crystal, space group, system, functional, result
tetragonal SrNi2Ge2 (100) surface, I4/mmm, film thickness 8.3 Å, PBEsol, "near-Fermi-level density of states (DOS, window half-width ≈ 0.2 eV) 0.562 states/eV per atom"
L10 NiFe, P4/mmm, "(110) surface, 7.0 Å film", PBEsol, average nearest-neighbour interatomic distance 2.432 angstrom; separation of the film's two opposite outermost atomic planes 5.214 angstrom; minimum distance between any two atoms 2.424 angstrom